We ran r2SCAN on SrMg2Zn2In2 (R-3m) and found that its Zn 3d PDOS per atom integrated over occupied states is 10, its centroid of the occupied Zn 3d PDOS (EF = 0) is -7.64 eV, its In 5s PDOS per atom integrated over occupied states is 1.6, its centroid of the occupied In 5s PDOS (EF = 0) is -6.00 eV, its In 5p PDOS per atom integrated over occupied states is 3.8 and its centroid of the occupied In 5p PDOS (EF = 0) is -2.23 eV.
We ran r²SCAN+rVV10 on Rb2PdSnBr6 (Fm-3m) and found that its Rb 4p PDOS per atom integrated over occupied states is 6.0, its centroid of the occupied Rb 4p PDOS (EF = 0) is -11.21 eV, its Pd 4d PDOS per atom integrated over occupied states is 9.0, its centroid of the occupied Pd 4d PDOS (EF = 0) is -2.47 eV, its Sn 5s PDOS per atom integrated over occupied states is 1.7 and its centroid of the occupied Sn 5s PDOS (EF = 0) is -6.34 eV.
We ran r²SCAN+rVV10 on C7H5MnNO5 (P21/c) and found that its C 2p PDOS per atom integrated over occupied states is 2.3, its occupied C 2p band center relative to the valence band maximum is -6.27 eV, its O 2p PDOS per atom integrated over occupied states is 4.8 and its occupied O 2p band center relative to the valence band maximum is -5.01 eV.
We ran r2SCAN on RuPtGa2 (P4/mmm) and found that its Ga 4p PDOS per atom integrated over occupied states is 2.1 and its centroid of the occupied Ga 4p PDOS (EF = 0) is -5.14 eV.